First-principles data

With r2SCAN+rVV10, we obtain for hexagonal Si3N4(0001)/NiSi2(111) (remark: this method missed its lab check) an out-of-plane electronic dielectric constant of the film of 4.10.

With r2SCAN+rVV10, we obtain for SiO2(101) [P41212]/WC(11-20) (remark: this method missed its lab check) an out-of-plane electronic dielectric constant of the film of 2.25.